With RPBE//rev-vdW-DF2, we obtain for Pt(acac) adsorbed on Si-terminated PtSi(011) (axes b < a < c) (acac: acetylacetonate) (remark: the same calculation in rev-vdW-DF2 missed its lab check) a formation energy relative to Pt(s), CH4(g), H2O(g) and H2(g) of 5.40 eV. With r2SCAN+rVV10, we obtain for S vacancy filled by NH2 in a freestanding 2H-WS2 monolayer (remark: such values missed their lab check) a donor level (+1/0) above Ev of 1.00 eV, a donor level (+1/0) below Ec of 0.97 eV, an ε(+1/0) vs. vacuum of -4.95 eV, an acceptor level (0/-1) above Ev of 1.98 eV, an acceptor level (0/-1) below Ec of -0.01 eV and an ε(0/-1) vs. vacuum of -3.97 eV. With PBE0-D3(BJ) on r2SCAN+rVV10 geometries, we obtain for one Ar atom in a-SiOₓ (x = 1.75, Si40O70 model) (diffusion bottleneck of a single cell, in an Si7O7 ring, centered 1.89 Å from the closest atom of the guest-free glass, closest contact d(Ar–O) = 2.57 Å) (remark: not checked against measurements; the glass is a bond-switching model) an ETS − E_gas for permeation (TS: highest point of the easiest path through the glass, gas: free-gas reference state) of 1.64 eV and a diffusion activation energy ED (maximum along the most favourable pathway through the glass, measured from the most stable site) of 1.87 eV. Calculations on CH2C(OH)CHCO_ads on rhodium (111) with rev-vdW-DF2 yield a vibrational zero-point energy change accompanying adsorption of 0.03 eV, a net atoms-in-molecules (AIM) charge of the adsorbate of -0.46 e, an adsorption-induced work function shift Δφ for a surface area of 1.01 nm² per adsorbate of -0.59 eV and a wavenumber of the stiffest harmonic adsorbate mode of 3500 cm-1. Calculations on a surface Co atom (bonded to 7 Si, and to S of the adsorbate; 0.7 Å below the adsorbate-free surface's top heavy atom) beside reacted SOCl2 (split into OS (on Co and Si) and 2 × Cl (on Co and Si)) on bare CoSi2(111), ending in a Si-Co-Si trilayer (coverage 0.91 per nm²) with RPBE ΔSCF on r2SCAN+rVV10 geometries (remark: its lab check passed, but had no case like this; its calibration, in a metal, may not carry over; other products may be lower) yield a binding energy of the Co 2p3/2 photoemission line (zero at the Fermi level, calibrated using one measured line) of 778.60 eV. Calculations on the gas-phase protolysis Cu(hfac)(vtms) + HCl → Cu(vtms)Cl + Hhfac (Hhfac: hexafluoroacetylacetone (enol), hfac: hexafluoroacetylacetonate, vtms: vinyltrimethylsilane, SiC5H12) with PW6B95-D3(BJ)//ωB97X-D3(BJ) (remark: the same calculation in ωB97M-V missed its lab check on transition metals' reaction enthalpies) yield a 298 K reaction enthalpy of 16.0 kJ mol⁻¹. Calculations on ring cleavage of surface-bound cyclo[C(CH3)(O)CHCHCHCHCH] to give the open-chain species CH3C(O)CHCHCHCHCH* on Mo(110) with harmonic transition-state theory on rev-vdW-DF2 (remark: this method missed its lab check on barriers) yield a log10 kf(200 °C) in s⁻¹ of 8.6, a log10 kf(300 °C) in s⁻¹ of 9.4, a log10 kf(400 °C) in s⁻¹ of 10.0 and a log10 of the reverse rate coefficient in s⁻¹ at 300 °C of 4.3. With HSE06 on r2SCAN geometries, we obtain for an In atom (bonded to 5 O; 2.87 Å from the defect) at an O vacancy (charge +2; the missing O was bonded to 3 In and 1 Zn; nearest metals Zn at 2.1 Å, In at 2.2 Å, In at 2.8 Å, In at 2.9 Å and Ga at 3.1 Å) in amorphous In-Ga-Zn oxide (In:Ga:Zn = 2:1:1) (remark: such values missed their lab check, which had only other elements; a learned potential made the glass; includes a lasting rearrangement of the glass) a ¹¹⁵In nuclear quadrupole coupling constant (C_Q) of 361 MHz. Calculations on trichloro(cyclopentadienyl)hafnium adsorbed on a-Si3N4 with 4.3 NH2/nm² and 4.3 NH/nm² (1.16 nm² supercell) with ωB97M-V//r2SCAN+rVV10 (remark: not checked against measurements; one patch of a glass that a learned potential made; the slab has a lower form) yield an adsorption energy of the intact molecule, negative when bound of -1.64 eV. Calculations on an In atom (bonded to 5 O at 2.05 to 2.19 Å) (the lower in coupling of 2 such) in indium gallium oxide (amorphous, 1 In per 1 Ga) (no defects, quench #3) with r2SCAN with semicore states (remark: such values missed their lab check, which had only other elements; a learned potential made the glass) yield a ¹¹⁵In nuclear quadrupole coupling constant (C_Q) of -218 MHz. Calculations on off-center N on the Si site in orthorhombic hafnium monosilicide in Pnma with r2SCAN + defect scattering theory (remark: not checked against measurements; only the initial slope, as a whole at.% may add far less; spin-orbit coupling would change it) yield an orientationally averaged specific residual resistivity (dilute limit) of 39.8 μΩ cm per at.%, an a-axis residual resistivity per atomic percent in the dilute limit of 42.1 μΩ cm per at.%, a dρ_0,b/dc (c → 0) of 35.2 μΩ cm per at.% and a specific residual resistivity along the c axis (dilute limit) of 42.2 μΩ cm per at.%. With r2SCAN+rVV10//rev-vdW-DF2, we obtain for the reaction Ta(CH3C(CH2)CH3)Br4* → TaBr4* + CH3C(CH2)CH3* on Al-terminated Al3Ta(110) (remark: the same calculation in rev-vdW-DF2 missed its lab check) a reaction barrier measured from the adsorbed reactant of 0.55 eV. With RPBE, we obtain for aluminum at the coincidence-site-lattice interface between copper (111) and tantalum-terminated rock-salt TaN(111) (Γ = 1/0.72 atoms/nm², 13:9 interface supercell, twisted by 13.9°, TaN lattice strained -2.3% and -2.3%) (remark: the same calculation in r2SCAN missed its lab check; an idealized interface, with no sites tried inside the TaN; the partner has distorted; the conductor would break within itself first) an effect of solute on work of separation, per solute atom, Rice-Wang (positive = cohesion-enhancing, negative = embrittling), TaN-side fracture surface carrying the solute of 0.54 eV. Calculations on GaAs (F-43m) with Te on 3.7% of the As sites (8.1×10²⁰ cm⁻³) (periodic array of neutral dopants, at the undoped r2SCAN lattice, no spin-orbit coupling) with LAK on r2SCAN geometries (remark: not checked against measurements) yield a doped-to-undoped band velocity ratio at the Fermi surface, corrected for supercell band folding of 1, an unfolded spectral weight at the Fermi level of 98 %, a fraction of the band's weight on tellurium at the Fermi surface of 3.0 % and a host band weight on the substitution site before doping (at the Fermi surface) of 1.4 %. Calculations on the reaction SiF* → F* + Si* on Si/Ti-terminated Ti5Si3(0001) with rev-vdW-DF2 (remark: not checked against measurements; the program warned about an electronic state) yield a ΔE of reaction with adsorbates at infinite separation of -1.25 eV. Calculations on the reaction Hf(MeCp)2Me(OMe) → C14H19HfO* + H* (by C-H scission; Hf(MeCp)2Me(OMe) = methoxo(methyl)bis(methylcyclopentadienyl)hafnium) at a full inhibitor layer of butylphosphonic acid (bound by BuPO3H2 → PC4H10O3* + ½ H2; 5.7 per nm²), less one molecule per cell, on clean ruthenium (0001) surface (surface cell area 1.57 nm², p = 10 Pa) with transition-state theory on optB88-vdW//r2SCAN+rVV10 (remark: not checked against measurements; a higher saddle may lie on the way; a product has no bond to the surface, and might desorb; an unconfirmed saddle; the reference layer relaxed to a lower form; with estimated vibrations) yield a log10 of the net rate per site in s⁻¹ at 150 °C, ignoring competing reactions of -27.7, a log10 of the net rate per site in s⁻¹ at 250 °C, ignoring competing reactions of -23.3 and a log10 of the net rate per site in s⁻¹ at 350 °C, ignoring competing reactions of -20.3.